Calculated properties

Crystal; Case; Theory; Remark; Result
amorphous indium gallium zinc oxide with an atomic ratio of In:Ga:Zn = 2:1:2; "Ga atom (bonded to 4 O; 2.45 Å from the defect) at interstitial H (charge -1; as a hydroxyl; nearest metals Zn at 2.3 Å, Ga at 2.5 Å, Ga at 2.5 Å, Zn at 2.6 Å and Zn at 2.8 Å)"; LAK on r2SCAN geometries; "such values missed their lab check; a learned potential made the glass; metals trap two of the electrons, and in HSE06 such forms are almost never as stable as charge +1"; gallium-71 quadrupolar coupling C_Q 12.9 MHz
Ir adatom on bare AlN(10-10); -; transition-state theory on HSE06//r2SCAN+rVV10 with r2SCAN+rVV10's prefactor; "the same calculation in r2SCAN+rVV10 missed its lab check on barriers; assumes that the spin changes freely along the path"; "site-to-site jump frequency per path along the second-easiest direction at 25 °C 7.6e-15 s⁻¹; site-to-site jump frequency per path along the second-easiest direction at 100 °C 1.8e-09 s⁻¹; site-to-site jump frequency per path along the second-easiest direction at 250 °C 0.0024 s⁻¹; site-to-site jump frequency per path along the second-easiest direction at 400 °C 5.9 s⁻¹"